Calculated properties

Within r2SCAN meta-GGA, a (001)-oriented slab of ZrS2 (about 13 Å thick, with Se for the outermost S) is found to have a VBM depth below vacuum of 5.69 eV.
The (110) surface of PdAgZn2 in P4/mmm (8.0 Å film) was studied in r2SCAN meta-GGA (remark: doubtful), where its density of states within about 0.2 eV of the Fermi energy equals 0.316 states/eV per atom.
The (1 0 0) face of tetragonal BeZn4S5 in I-4m2 (3.7 Å film) was studied in HSE06 hybrid DFT, where its computed VBM–CBM gap equals 4.08 eV.
Within r2SCAN+D3(BJ)-ATM+SOC, antimony on the germanium site (SbGe) in hexagonal Nb5BGe3 in P6_3/mcm (8.33% Sb) is found to have a density of states within about 0.4 eV of the Fermi energy of 0.475 states/eV per atom.
Cd substituting for Mg (site 2 of 2) in Mg4NiZn in Fmmm (1 in 16) was studied in r2SCAN meta-GGA, where its density of states within about 0.4 eV of the Fermi energy equals 0.385 states/eV per atom.
A neutral lead vacancy defect (VPb) in orthorhombic Rb2PbTe2 in Ibam (30-atom cell) was studied in DFT (PBEsol) (remark: doubtful: the moment doesn't fit the electron count, so bands are partly filled on this k-mesh), where its total magnetic moment per cell equals 1.889 Bohr magnetons and its largest on-site spin moment equals 0.129 Bohr magnetons.
Within DFT-LDA, monoclinic MnPtSe3S in Pm is found to have a largest on-site spin moment of 2.796 Bohr magnetons.
Within HSE06 hybrid DFT, the (0 0 1) face of triclinic Ag5In2Sn2 in P-1 (11.2 Å film) (remark: doubtful) is found to have a WF of 3.99 eV.
monoclinic Ag4Cu4PO5 in C2 (close pair) was studied in HSE06 hybrid DFT (remark: doubtful: it includes the strain energy of another functional's geometry), where its E(pair) − E(isolated defects) equals -9.221 eV.
Within SOGGA11-X, H4CoO2Br2 in C2/m is found to have a computed highest occupied to lowest unoccupied eigenvalue gap of 6.545 eV and a largest on-site spin moment of 2.716 Bohr magnetons.
Within PET-OMAD-S (machine-learned potential), monoclinic CsMgTlTe2 in C2/m is found to have a cell volume per atom of 38.7 Å³ per atom.
Within HSEsol, the (1 1 0) face of cubic Fr2ScInCl6 in Fm-3m (7.7 Å film) is found to have a conduction band minimum below the vacuum level of 2.29 eV.
Within r2SCAN meta-GGA, rhombohedral MgCd2HgTe4 in R3m is found to have a direction-averaged hole mass mh (harmonic mean) of 0.172 m₀.
monoclinic ZrTiVSe6 in Cm was studied in r2SCAN+D3(BJ)-ATM, where its density of states within about 0.4 eV of the Fermi energy equals 0.370 states/eV per atom, its degree of spin polarisation around EF equals 59.65 % and its largest on-site spin moment equals 1.424 Bohr magnetons.
S substituting for O (6-fold site) in Sr6ZrO8 in Fm-3m (12.5% S) was studied in HSE06 hybrid DFT, where its unit-cell parameter a equals 10.44 Å, its avg. dopant–NN distance (6 neighbors) equals 2.726 Å and its lattice volume change on a per-atom basis equals 8.855 %.
An atomically thin sheet of RhSbSe4 was studied in DFT (PBEsol), where its conduction band minimum below the vacuum level equals 4.87 eV.
monoclinic BaSrRu2Ir2O12 in C2 was studied in r2SCAN meta-GGA (remark: doubtful), where its net magnetic moment μ equals 0.11 μ_B/atom.
A neutral nitrogen vacancy defect (VN) (next to 3 Ga and 3 In) in rhombohedral ordered In0.75Ga0.25N in R-3m (32-atom cell) was studied in r2SCAN meta-GGA, where its average nearest-neighbor outward relaxation at the defect site equals 0.027 Å and its maximum atomic displacement in the host lattice equals 0.110 Å.
Within r2SCAN meta-GGA, orthorhombic UReB4 in Cmmm is found to have a unit-cell parameter a of 7.280 Å, a cell length b of 9.320 Å, a c-axis lattice parameter of 3.599 Å, a density ρ of 12.72 g/cm³, an average nearest-neighbour interatomic distance of 1.977 Å and a shortest interatomic distance d_min of 1.730 Å.
monoclinic Ga2Al2B2As5P in C2 was studied in PET-OMAD-S (machine-learned potential), where its heat of formation equals -0.12 eV per atom.
cubic Cu3AsS4 in P-43m was studied in OFR2, where its density of states within about 0.4 eV of the Fermi energy equals 0.392 states/eV per atom.
Within OFR2, rhombohedral Zr2GaC in R-3m is found to have a computed VBM–CBM gap of 0.00 eV.
Zinc on the gallium site (ZnGa) (site 1 of 2) in trigonal GaB2P3 in P3m1 (1 in 8) was studied in r2SCAN meta-GGA, where its unit-cell parameter a equals 3.393 Å, its c-axis lattice parameter equals 17.12 Å, its avg. dopant–NN distance (4 neighbors) equals 2.234 Å and its lattice volume change on a per-atom basis equals -0.663 %.
Aluminum on the silicon site (AlSi) (site 1 of 4) in monoclinic ordered Sn0.2Si0.8C in Cm (1 in 12) was studied in WC (remark: doubtful: it includes the strain energy of another functional's geometry), where its substitution energy E_sub equals 1.35 eV.
Within HSE06 hybrid DFT, trigonal Ba2Zn6In in P-3m1 is found to have a computed VBM–CBM gap of 0.00 eV.
Cadmium on the gallium site (CdGa) in trigonal Sc3NiGa2Al3 in P31m (1 in 6) was studied in r2SCAN meta-GGA, where its unit-cell parameter a equals 6.666 Å, its c-axis lattice parameter equals 4.036 Å, its avg. dopant–NN distance (9 neighbors) equals 2.820 Å and its lattice volume change on a per-atom basis equals 1.506 %.
A neutral tin interstitial (Sn_i) in tetragonal ordered Sn0.125Ge0.25Si0.625 in P-42m (32-atom cell) was studied in r2SCAN meta-GGA (remark: doubtful: a label or description may not fit the structure that was computed), where its maximum atomic displacement in the host lattice equals 2.375 Å.
A neutral carbon vacancy defect (VC) (next to 3 Mo and 3 Ta) in trigonal Ta2WMoC4 in P3m1 (32-atom cell) was studied in HSE12s, where its density of states within about 0.4 eV of the Fermi energy equals 0.324 states/eV per atom.
The (0 1 0) face of monoclinic B4NP2As in Cm (7.6 Å film) was studied in TM, where its VBM depth below vacuum equals 5.50 eV.
Within TASK, the (10-11) surface of In6Sn7 in R-3m (10.9 Å film) is found to have a density of states within about 0.2 eV of the Fermi energy of 0.422 states/eV per atom.
Within RS-DDH, tetragonal K2MoOF5 in I4mm is found to have a largest on-site spin moment of 0.917 Bohr magnetons.
The (100) surface of Ni8Cu3 in C2/m (3.8 Å film) was studied in DFT (PBEsol), where its average nearest-neighbour interatomic distance equals 2.350 Å, its slab thickness d between the centres of the outermost atoms equals 3.095 Å and its shortest interatomic distance d_min equals 2.317 Å.